Simulation summary

With hybrid DFT (HSE06), we obtain for the (111) surface of sodium nickel hydride (Na$_{3}$NiH$_{5}$) (Cmcm, no. 63) (Na-terminated, with Na and 2 H beneath, from the bulk band edges) a CBM depth below vacuum of 1.42 eV.
With hybrid DFT (HSE06), we obtain for the (001) surface of lithium gadolinium chloride (LiGdCl$_{4}$) (I4$_{1}$/a, no. 88) (terminated by 2 Cl, with LiGd beneath, from the bulk band edges) a CBM depth below vacuum of 3.16 eV.
With r2SCAN+rVV10, we obtain for Cs$_{3}$SbO$_{3}$ (100) (P2$_{1}$3, no. 198) (O-terminated, with Cs, SbO and O beneath, from the bulk band edges) a CBM depth below vacuum of 0.88 eV.
With hybrid DFT (HSE06), we obtain for Ag$_{2}$CuAsS$_{4}$ (101) (I-4, no. 82) (terminated by half a layer of Ag, with S and Cu beneath, from the bulk band edges) a CBM depth below vacuum of 4.45 eV.
Calculations on the (001) surface of indium selenide (In$_{2}$Se$_{5}$) (Cc, no. 9) (Se-terminated, with Se and In beneath, from the bulk band edges) with hybrid DFT (HSE06) yield a CBM depth below vacuum of 3.93 eV.
With hybrid DFT (HSE06), we obtain for the (100) surface of rock-salt BaSe (Fm-3m) (ending in BaSe over BaSe, from the bulk band edges) a CBM depth below vacuum of 2.09 eV. In the lab, BaSe (cubic, Fm-3m) shows an electron affinity of 0.95 eV (298 K).
Calculations on α-Y$_{2}$Si$_{2}$O$_{7}$ (01-1) (O-terminated, with YO beneath, from the bulk band edges) with hybrid DFT (HSE06) yield a CBM depth below vacuum of 1.00 eV.
With hybrid DFT (HSE06), we obtain for the (001) surface of sodium iron oxide (Na$_{4}$FeO$_{4}$) (P-1, no. 2) (Na-terminated, with O beneath, from the bulk band edges) a CBM depth below vacuum of 1.99 eV.